- hydroxylated monoclinic ZrO2(-111), with 4.5 bridging OH per nm², surface O atom (bonded to 3 Zr, and to Zr of the adsorbate; 1.9 Å below the adsorbate-free surface's top heavy atom) beside the adsorbed product of the step O-H* + (O)2Zr(NMe2)2* → (O)3Zr(NMe2)* + HNMe2 (earlier: Zr(NMe2)4 binds at O-H and loses NMe2 as HNMe2, then the grafted group loses NMe2 as HNMe2 to another O-H), coverage 0.75 per nm²: r2SCAN+rVV10 (remark: the product may have lower forms) shortest bond length O-Zr 2.09 Å, longest bond length O-Zr 2.22 Å, bond length O-Zr (to the adsorbate) 2.74 Å